When the neutral Oᵢ defect in Cd₂Zn₅S₅Se₂ (space group R3m) (42-atom simulation cell, with respect to the elemental phases) is calculated with r2SCAN+D3(BJ)-ATM, the formation energy is 0.33 eV.